compound	symmetry	case	method	remark	result
Ti<sub>3</sub>SiO	Cmcm	-	r2SCAN	-	N(E) within ~0.2 eV of E<sub>F</sub> 0.400 states/eV per atom
HfNiSiAs	P4/nmm	-	SOGGA	-	N(E) within ~0.2 eV of E<sub>F</sub> 0.720 states/eV per atom; spin polarisation near the Fermi level -17.27 %; maximum spin magnetic moment on a single atom 0.119 μB
SnNi<sub>5</sub>As<sub>2</sub>	Immm	-	PBEsol	-	N(E) within ~0.2 eV of E<sub>F</sub> 0.680 states/eV per atom; isotropic shear modulus μ (Hill approximation) 57.43 GPa; VRH-averaged elastic modulus E 154.8 GPa; VRH Poisson's ratio 0.347; longitudinal acoustic velocity (polycrystalline average) 5.279 km s⁻¹; transverse wave speed c<sub>T</sub> in a polycrystalline solid 2.552 km s⁻¹
Pu4BiP3	Pm-3m	-	v2-sregTM	-	N(E) within ~0.2 eV of E<sub>F</sub> 1.636 states/eV per atom; spin polarisation near the Fermi level 96.25 %; maximum spin magnetic moment on a single atom 4.928 μB
GaPdHf	P-62m	-	HSE06	doubtful	N(E) within ~0.2 eV of E<sub>F</sub> 0.218 states/eV per atom
V<sub>2</sub>PtS<sub>6</sub>	C2/m	+2% axial strain in the [010] direction	vdW-DF	-	N(E) within ~0.2 eV of E<sub>F</sub> 0.192 states/eV per atom
W2RuNi	P4/mmm	-	r2SCAN	-	N(E) within ~0.2 eV of E<sub>F</sub> 0.515 states/eV per atom; average Fermi velocity 5.161 10⁵ m/s; isotropic shear modulus μ (Hill approximation) 130.9 GPa; VRH-averaged elastic modulus E 343.4 GPa; single-crystal elastic constant C11 397.4 GPa; single-crystal elastic constant C12 302.7 GPa
SnGe<sub>4</sub>C	Cm	[001] axis strained by -1.5%, remaining dimensions unchanged	PBEsol	-	N(E) within ~0.2 eV of E<sub>F</sub> 0.095 states/eV per atom; total energy per atom referenced to zero strain 1.968 meV atom⁻¹; σ<sub>uniaxial</sub> (tensile > 0) -1.979 GPa